Crystal & Case & Functional & Remark & Reaction barrier measured from the adsorbed reactant [eV] \\
\hline
elementary step TaNI3* → TaNI2* + I* on the N-terminated (10-11) surface of ε-phase TaN & - & RPBE//rev-vdW-DF2 & the saddle has no imaginary mode on a rigid slab; the top lies below the separated reactants or products & -0.01 \\
Ti(CH2)Cl3–H bond-breaking step Ti(CH3)Cl3* → Ti(CH2)Cl3* + H* on Al-terminated Al3Ti(110) with 3.6 CH3CH(CH2)CH3 nm⁻² preadsorbed & surface cell area 1.4 nm² & RPBE//rev-vdW-DF2 & a lower path may have been missed; the reactant is unbound in this method, so this means little & 2.40 \\
reaction Ni(cyclo[CCHCHCHCH])(NO)* → Ni(NO)* + cyclo[CCHCHCHCH]* on Ni/Si-terminated NiSi(010) (axes b < a < c) & - & optB88-vdW//rev-vdW-DF2 & the same calculation in rev-vdW-DF2 missed its lab check; an adsorbate's ring lies on the surface, and has nearly left its metal & 0.10 \\
elementary step Co(CO)4* → Co(CO)3* + CO* over the Co/Si termination of CoSi(100) after deposition of 20.5 Co atoms per nm² & surface cell area 1.17 nm² & optB88-vdW//rev-vdW-DF2 & the same calculation in rev-vdW-DF2 missed its lab check on clean surfaces' barriers; an adsorbed state may be short-lived; it may split as it lands & 0.03 \\